{"formula": "BiSbTe3", "sg": "P2/m, #10", "case": "interstitial Ta (Ta_{i}), an ordered alloy", "xc": "DD-RSH-CAM", "Ta–Te nearest-neighbour bond length for charge +5 [Å]": 2.65, "Ta–Te nearest-neighbour bond length for charge +3 [Å]": 2.73, "Ta–Te nearest-neighbour bond length for charge +2 [Å]": 2.79, "Ta–Sb nearest-neighbour bond length for charge +1 [Å]": 2.77}